Simulation summary

B6N5Sb (space group P-6m2) by rev-vdW-DF2 -> energy of formation 0.66 eV/atom
PbSO4 (space group Pmn2_1) by SevenNet-l3i5 (machine-learned potential) -> lowest optical phonon at the zone centre (negative if imaginary) 33.81 cm⁻¹